Calculated properties

[r2SCAN on HSE06 geometries] o-hafnium(IV) oxide [Pca2_1], strontium-on-hafnium substitution (Sr_Hf), charge -1, spin 1/2, about C1 symmetry, nucleus: Hf with 7 O at 2.01 to 2.32 Å, 2.08 Å from the atom with the most spin (remark: this charge is never the stable one; the electron may be partly the host's own): Voronoi spin population of the atom = -0.011 electrons
[RPBE ΔSCF on r2SCAN+rVV10 geometries] adsorbate-free Ru(0001), Cl atom (bonded to P, and to Ru of the surface; one of 2 alike) of intact adsorbed PCl3, coverage = 0.99/nm2 (remark: its lab check passed, but had no case like this; at best metastable, as a reacted form is lower): Cl 2p3/2 core-level binding energy relative to EF (calibrated against one experimental peak) = 198.97 eV
[HSE] zircon-type ZrSiO4, lanthanum-on-zirconium substitution neighboring a lanthanum-on-zirconium substitution (La_Zr–La_Zr), charge -1, spin 1/2, about Cs symmetry, nucleus: Si with 4 O at 1.60 to 1.62 Å, 1.62 Å from the atom with the most spin (remark: the isotropic part lacks core polarization): Si-29 contact hyperfine constant = 24.4 MHz, anisotropic HF interaction constant b for ²⁹Si (defined by A∥ = a + 2b) = -0.55 MHz
[RPBE on r2SCAN geometries] Mo3Si [Pm-3n], interstitial Fe (remark: not checked against measurements): E_sol(Fe) vs. bulk Fe = 4.53 eV
[r²SCAN] amorphous phase of In-Ga-Zn-O with 3:2:1 cation stoichiometry, Zn atom (bonded to 4 O; 2.64 Å from the defect) at interstitial H (charge -1; as a hydroxyl; nearest metals Ga at 2.5 Å, In at 2.6 Å, Zn at 2.6 Å, Zn at 3.0 Å and In at 3.1 Å) (remark: such values missed their lab check; a learned potential made the glass; it may ionize in a larger cell; metals trap two of the electrons, and in HSE06 such forms are almost never as stable as charge +1; includes a lasting rearrangement of the glass): zinc-67 quadrupolar coupling C_Q = 27.0 MHz, η (EFG) = 0.39
[GGA-PBEsol] hydroxylated (101) face of α-cristobalite SiO2 with 4.9 OH nm⁻² present as single silanols, band of the bend of OH bonded to Si (mixed with the Si-O stretch of OH bonded to Si; motion of the slab's own bonds; the lower in wavenumber of 2 such; one mode per cell) at the reacting site after the step O-SiMe3* + [AlMe2(OiPr)]2 → O-Al2Me3(OiPr)2* + SiMe4 (earlier: SiMe3(NMe2) binds at O-H and loses NMe2 as HNMe2), supercell cross-section 1.6 nm² (remark: not checked against measurements; the product may have lower forms): IR intensity per cell with the field normal to the surface = 16 km/mol
[HSE06 at r2SCAN's lattice] diamond cubic elemental silicon [Fd-3m], interstitial iron atom neighboring boron at a substitutional site (Fe_i–B_Si), q = +1, point group Cs, approximately C_3v: mean bond length d_B–Si from the defect B to its 4 nearest Si atoms (64-atom host supercell, 1×1×1 k-mesh) = 2.148 angstrom
[r2SCAN+rVV10] β-Si3N4(10-10) with NH2 and NH coverages of 4.5 and 4.5 nm⁻², loss peak (mostly the scissor of NH2 bonded to Si) in the infrared difference spectrum (after less before, reacting groups only, field normal to the surface, 20 cm-1 line width) of the step N-H* + SiMe3(NMe2) → N-SiMe3* + HNMe2, supercell cross-section 1.3 nm² (remark: such values missed their lab check in r2SCAN+rVV10; the product may have lower forms): harmonic wavenumber = 1584 cm-1
[DD-PBE0 on HSE06 geometries] bixbyite diindium trioxide, interstitial fluorine atom neighboring a zirconium-on-indium substitution (F_i–Zr_In), charge +1, spin 1/2, on the In site with 6 O at a mean 2.19 Å, about C1 symmetry, nucleus: O with 4 In at 2.13 to 2.23 Å, 2.62 Å from the atom with the most spin (remark: a lower, rearranged state exists): ¹⁷O Fermi contact term = -11.8 MHz, ¹⁷O anisotropic HFCC A_aniso (A∥ = A_iso + 2A_aniso) = -13.2 MHz, oxygen-17 quadrupole coupling constant (QCC) = -1.08 MHz, Voronoi spin population of the atom = 0.073 electrons
[one-shot HSE06 on r2SCAN+rVV10 orbitals and geometries] freestanding Hf0.5Zr0.5O2 membrane with (100) faces and 6 cation layers, derived from the antipolar orthorhombic Pbca polymorph, indices defined for lattice constants 10.0, 5.2, 5.1 Å, hafnium and zirconium occupying alternate planes, double-sided adsorption with 1 HF per side in a 27 Å² cell (remark: not checked against measurements): surface energy σ (mean of both faces, relative to the crystal and free HF at 0 K) = 0.51 J/m², formation energy relative to monoclinic P21/c bulk and gas-phase HF at 0 K = 194.0 meV per cation, parent-crystal ΔE vs. bulk monoclinic (P21/c) = 54.8 meV per cation
[harmonic transition-state theory on RPBE//rev-vdW-DF2] RuH2(PF3)4(ads) → RuH2(PF3)3(ads) + PF3(ads) on the Al-terminated (100) surface of RuAl at a C2H5 precoverage of 4.3 nm⁻², cell cross-section 1.61 nm^2 (remark: the barrier may be too high, as the path starts above the reactants' lowest state; may be too fast, as any rise to the separated fragments isn't counted): log10 of the reactive uptake coefficient at 300 °C, excluding site blocking by the layer = -39.8
[r²SCAN] amorphous phase of In-Ga-Zn-O with 3:1:1 cation stoichiometry, In atom (bonded to 5 O; 2.06 Å from the defect) at an O vacancy (charge +2; the missing O was bonded to 1 In, 1 Ga and 1 Zn; nearest metals In at 2.1 Å, Ga at 2.1 Å, Zn at 2.4 Å, In at 3.2 Å and Ga at 3.3 Å) (remark: such values missed their lab check, which had only other elements; a learned potential made the glass): C_Q (e²qQ/h) of ¹¹⁵In = 136 MHz, η (EFG) = 0.49
[binary-encounter-Bethe (BEB) theory on G0W0 levels//ωB97X-D3(BJ)] gaseous LuBr, name: lutetium monobromide (remark: not checked against measurements): Maxwellian EII rate coefficient at kT_e = 2 eV = 1.3e-15 m³/s, Maxwellian EII rate coefficient at kT_e = 3 eV = 6.5e-15 m³/s, Maxwellian EII rate coefficient at kT_e = 5 eV = 2.7e-14 m³/s, Maxwellian EII rate coefficient at kT_e = 10 eV = 1e-13 m³/s
[PW6B95-D3(BJ)//ωB97X-D3(BJ)] gaseous Mo(SiF2I)I3 (remark: the singlet is spin-contaminated, so the true gap may be twice this): S–T gap (E_singlet − E_triplet) = 43.2 kJ/mol
[rev-vdW-DF2] Br in place of one Mo atom 2.3 Å below the Mo/Si-terminated tetragonal MoSi2(110) surface, Br relaxes off the site (remark: a host atom moved far off its site; metastable, as a structure with a displaced host atom lies over 1 eV lower): Δz of Br from the topmost clean-surface atoms (positive outward) = -0.77 angstrom, Δr(Br) relative to the lattice site = 1.53 angstrom, Br–Mo NN distance = 2.51 angstrom, Br–Si NN distance = 2.69 angstrom, partial charge on Br from Bader analysis = -0.50 e, largest atomic displacement in the host lattice = 1.41 angstrom
[PBEsol ΔSCF on HSE06 geometries] amorphous In3GaZn2O8 capped with amorphous Al2O3, O atom (bonded to 1 H at 0.97 Å and 3 Al at 1.91 to 1.99 Å; bonded to the added H; 4.6 Å into the amorphous Al2O3 from the interface) at interstitial H (charge +1; 3.6 Å into the amorphous Al2O3 from the interface) in a stack (remark: atoms' shifts narrowly missed their lab check; one small model of the interface; includes a wider rearrangement of the stack): oxygen 1s binding energy minus its average over the interior of the amorphous Al2O3 lacking the defect = 2.16 eV, initial-state contribution to the O 1s core-level shift relative to the mean line position inside defect-free amorphous Al2O3 = 1.73 eV, final-state contribution to the O 1s core-level shift relative to the mean line inside defect-free amorphous Al2O3 = 0.43 eV